First-principles data

At the DFT-r2SCAN level, Pd1 Sb4 (space group Ccce, #68) shows a mass density of 7.792 g cm⁻³, an average nearest-neighbor distance ⟨dNN⟩ of 2.768 Å, a unit-cell parameter a of 6.357 Å, a b-axis length of 12.08 Å, a length of lattice vector c of 6.589 Å and an average nearest-neighbor distance at the 2-coordinate Sb site of 2.884 Å.